Computed values

## Cd4Pt3 (space group C2/m), in the Ni3Cd4 lattice
DFT (r2SCAN) results
Fermi-level density of states: 0.336 states/eV per atom

## PtSe6SnV (space group P3m1), -1% (0001) biaxial strain
DFT (r2SCAN) results
N(E) within ~0.2 eV of E_F: 0.315 states/eV per atom
spin polarization near E_F: 72.47 %
maximum spin magnetic moment on a single atom: 1.647 μB